First-principles data

| Compound | Space group | System | Functional | Remark | Formation energy [eV] |
|---|---|---|---|---|---|
| In6AlAs2Sb5 | Cm | neutral In-on-Sb antisite (site 1 of 5), 42-atom cell, from the pure elements | r²SCAN | - | 1.6 |
| RbCrCl3 (rubidium chromium chloride) | P-1 | neutral missing chromium atom (4-fold site), vs. pure elements, 30 atoms/cell | HSE | not the ground state | 1.7 |
| Mn-Fe-Pd-Ni compound MnFePd3Ni3 | P4mm | neutral antisite iron on the nickel sublattice (next to 2 Fe, 2 Mn, 6 Ni and 2 Pd), vs. pure elements, 32 atoms/cell | r²SCAN | - | 0.2 |
| Pt-Ni-Al compound PtNiAl2 | I-4m2 | neutral antisite aluminum on the platinum sublattice, vs. pure elements, 36 atoms/cell | MS2 | doubtful: it includes the strain energy of another functional's geometry | 1.7 |
| Y2Sc3AlN6 | Pm | neutral N vacancy (site 3 of 6), 24-atom cell, from the pure elements | GGA-PBEsol | - | 3.3 |
| V2SiN2S2 | P-6m2 | neutral silicon self-interstitial, vs. pure elements, 28 atoms/cell | GGA-PBEsol | - | 7.2 |
| YCu3Al2 | P6/mmm | neutral Al vacancy, 54-atom cell, from the pure elements | mBEEF | doubtful: it includes the strain energy of another functional's geometry | 1.8 |
| V-Ir-Co-Ga compound VIrCoGa | F-43m | neutral missing iridium atom, vs. pure elements, 32 atoms/cell | mBEEF | doubtful: it includes the strain energy of another functional's geometry | 3.5 |
| SnGe4SiN8 | I-4 | neutral antisite silicon on the germanium sublattice, vs. pure elements, 28 atoms/cell | HSE | - | -2.4 |
| Sr-Au-Ag-Al compound Sr2AuAg3Al4 | P-4m2 | neutral antisite aluminum on the silver sublattice (5-fold site), vs. pure elements, 30 atoms/cell | r²SCAN | - | -0.2 |
| W3MoS2Te6 | Pmm2 | neutral antisite sulfur on the tungsten sublattice (site 2 of 3), vs. pure elements, 48 atoms/cell | PET-OMAD-S (machine-learned potential) | doubtful: it includes the strain energy of another functional's geometry | 3.3 |
| La2Au3AgSi4 | P-4m2 | neutral Ag-on-Au antisite (5-fold site), 30-atom cell, from the pure elements | r²SCAN | - | 1.0 |